ScPtSi3 (P2/m); r²SCAN; lightness (L*): 75; a* coordinate in CIELAB color space: 1; CIELAB b* (+ yellow, − blue): 0.00; colour coordinate C* (CIELAB): 1